DFT results

DFT-r2SCAN gives the point defect Ga_Si (5-fold site) in tetragonal IrThSi₃ (space group I4mm) (16.7% Ga-doped, at a (001) biaxial strain of -2% (ordered structure's axes)) an average DOS within approximately ±0.4 eV of the Fermi level of 0.358 states/eV per atom.
DFT-HSE06 gives a (112̄0) slab of rhombohedral OsCoF₆ (space group R3̄) (10.4 Å thick layer) a calculated energy gap of 1.63 eV.
r2SCAN+D3(BJ)-ATM predicts that monoclinic Ru₉Sc₁₈Mg₂₅Ca₂ (space group Pm) (large pair separation) has an average DOS within approximately ±0.4 eV of the Fermi level of 0.422 states/eV per atom and a pair interaction energy (negative = attractive) of 0.035 eV.
DFT-HSE06 gives the (101) surface of HfTi2Si2 (space group P4/mbm) (9.0 Å film) a calculated energy gap of 0.00 eV.
r2SCAN+rVV10 gives monoclinic SnPb₃Se₄ (space group C2/m) a calculated energy gap of 0.24 eV.
HISS gives W substituting for Mo in A15 Mo3Ge (space group Pm-3n) (4.17% W) an average DOS within approximately ±0.4 eV of the Fermi level of 0.373 states/eV per atom.
r2SCAN+rVV10 predicts that a neutral C interstitial in Ni3Fe (space group Cm) (32-atom cell) has an average DOS within approximately ±0.4 eV of the Fermi level of 0.847 states/eV per atom, a spin polarization P close to the Fermi level of -62.75 %, a M_tot per cell of 38.83 μB and a max. atomic spin moment ms of 3.083 μB.
DFT-r2SCAN gives the point defect As_P (site 2 of 7) in trigonal Mo₅NbTaP₇ (space group P3m1) (1/21 substitution) an average DOS within approximately ±0.4 eV of the Fermi level of 0.419 states/eV per atom.